First-principles data

* AlN (11-20) covered by Mo (110): r²SCAN+rVV10 with HSE06 band edges (remark: this method failed a lab check: a barrier's change between two metals on one substrate) n-type Schottky barrier height 2.53 eV, p-type Schottky barrier height 3.11 eV
* 4H-SiC with an amorphous La0.6Si0.4O1.7 overlayer: r²SCAN with hybrid band edges (remark: a learned potential made the glass; this method failed a lab check: barrier for electrons) electron tunneling barrier 1.64 eV
* Tl on Si(001): r²SCAN with HSE06 band edges n-type Schottky barrier height 0.662 eV, p-type Schottky barrier height 0.457 eV
* t-ZrO2 (101) covered by Cu (110), lattice match 2: r²SCAN+rVV10 with HSE06 band edges (remark: this method failed a lab check: a barrier's change between two metals on one substrate) n-type Schottky barrier height 1.38 eV, p-type Schottky barrier height 4.31 eV; vs expt.: Cu on ZrO2: Schottky barrier for electrons 3.25 eV (ALD film on (100) Si, internal photoemission)
* Pm-3m ScPd3(100) on F-43m GaN(100), fit 2: r²SCAN+rVV10 with HSE06 band edges (remark: this method failed a lab check: a barrier's change between two metals on one substrate) n-type Schottky barrier height 1.16 eV, p-type Schottky barrier height 1.84 eV
* CaO (100) covered by PtCoO2 (0001): r²SCAN+rVV10 with HSE06 band edges (remark: this method failed a lab check: a barrier's change between two metals on one substrate) n-type Schottky barrier height 1.75 eV, p-type Schottky barrier height 3.56 eV
* hexagonal GaN (10-10) covered by Ta2C (0001): r²SCAN+rVV10 with HSE06 band edges (remark: this method failed a lab check: a barrier's change between two metals on one substrate) n-type Schottky barrier height 1.15 eV, p-type Schottky barrier height 2.05 eV
* I4/mmm In(101) on I-42d CuInSe2(101): r²SCAN+rVV10 with HSE06 band edges (remark: this method failed a lab check: a barrier's change between two metals on one substrate) n-type Schottky barrier height -0.0227 eV, p-type Schottky barrier height 0.764 eV; vs expt.: In on CuInSe2 (chalcopyrite): Schottky barrier for holes 0.62 eV (effective barrier height, I/V)
* KMgF3 (100) covered by BaMoO3 (100): r²SCAN+rVV10 with HSE06 band edges (remark: this method failed a lab check: a barrier's change between two metals on one substrate) n-type Schottky barrier height 2.49 eV, p-type Schottky barrier height 7.31 eV
* Ti (0001) on top of AlF3 (01−12): r²SCAN+rVV10 with HSE06 band edges n-type Schottky barrier height 2.97 eV
* NiAs/Cd2SeTe (001) metal-semiconductor junction: r²SCAN with HSE06 band edges (remark: this method failed a lab check: a barrier's change between two contacts on one III–V crystal; this method failed a lab check: a barrier's change between two nitrides or other such compounds on Si or Ge) n-type Schottky barrier height 0.108 eV, p-type Schottky barrier height 0.989 eV
* Pnma HfSi(110) on Fm-3m SrS(100): r²SCAN+rVV10 with HSE06 band edges (remark: this method failed a lab check: a barrier's change between two metals on one substrate) n-type Schottky barrier height 1.00 eV, p-type Schottky barrier height 2.42 eV
* GaSb (110) covered by Mg (10-10): r²SCAN+rVV10 with HSE06 band edges (remark: this method failed a lab check: a barrier's change between two metals on one substrate) n-type Schottky barrier height 0.459 eV, p-type Schottky barrier height 0.155 eV; vs expt.: Mg on GaSb: Schottky barrier for electrons 0.3 eV (300 K, n-type; average where reported values spread)
* monolayer GeSe on TaS2: r²SCAN+rVV10 with HSE06 band edges (remark: this method failed a lab check: a barrier's change between two contacts, against spectra) n-type Schottky barrier height 1.85 eV, p-type Schottky barrier height 0.0233 eV
* W/Si (001) metal-semiconductor junction: r²SCAN with HSE06 band edges n-type Schottky barrier height 0.441 eV, p-type Schottky barrier height 0.678 eV; vs expt.: W on Si: Schottky barrier for electrons 0.67 eV (300 K, n-type, barrier lowering neglected), Schottky barrier for holes 0.45 eV (p-type Si)
* hexagonal Si3N4 (10-10) covered by Zr (0001): r²SCAN+rVV10 with HSE06 band edges (remark: this method failed a lab check: a barrier's change between two metals on one substrate) n-type Schottky barrier height 3.07 eV, p-type Schottky barrier height 2.72 eV
* ZnGa2O4 (110) covered by Ag (110), lattice match 2: r²SCAN+rVV10 with HSE06 band edges (remark: this method failed a lab check: a barrier's change between two metals on one substrate) n-type Schottky barrier height 0.749 eV, p-type Schottky barrier height 3.67 eV
* PbBr2 (001) covered by Ti (0001): r²SCAN+rVV10 with HSE06 band edges (remark: this method failed a lab check: a barrier's change between two metals on one substrate) n-type Schottky barrier height 0.577 eV, p-type Schottky barrier height 2.94 eV
* ZnPtF6 (01-12) covered by TaNi3 (001): r²SCAN+rVV10 with HSE06 band edges (remark: this method failed a lab check: a barrier's change between two metals on one substrate) n-type Schottky barrier height 1.81 eV, p-type Schottky barrier height 2.45 eV
* P6/mmm LaCu2(10-11) on P63mc GaN(10-10): r²SCAN+rVV10 with HSE06 band edges (remark: this method failed a lab check: a barrier's change between two metals on one substrate) n-type Schottky barrier height 1.26 eV, p-type Schottky barrier height 1.94 eV
* 1L-MoTe2 on a Ru (0001) electrode: r²SCAN+rVV10 with HSE06 band edges (remark: this method failed a lab check: a barrier's change between two contacts, against spectra) n-type Schottky barrier height 0.736 eV, p-type Schottky barrier height 0.639 eV
* Ba/Si (001) metal-semiconductor junction: r²SCAN with HSE06 band edges (remark: this method failed a lab check: a barrier's change between two nitrides or other such compounds on Si or Ge) n-type Schottky barrier height 0.0713 eV, p-type Schottky barrier height 1.05 eV
* InF3 (01-12) covered by Ti (0001), lattice match 2: r²SCAN+rVV10 with HSE06 band edges (remark: this method failed a lab check: a barrier's change between two metals on one substrate) n-type Schottky barrier height -0.0115 eV, p-type Schottky barrier height 6.45 eV
* I4/mcm TiSb2(112) on F-43m ZnS(110): r²SCAN+rVV10 with HSE06 band edges (remark: this method failed a lab check: a barrier's change between two metals on one substrate) n-type Schottky barrier height 1.42 eV, p-type Schottky barrier height 1.98 eV